Simulation summary

| crystal | symmetry | theory | result |
|---|---|---|---|
| tetragonal AlNbNi$_2$ | P4/mmm, tetragonal | PBEsol | room-temperature resistivity 11.3 uOhm cm |
| monoclinic Ag$_2$GeMgSSe$_3$ | Cm, monoclinic | HSE06 | effective mass of electrons 0.17 m₀ |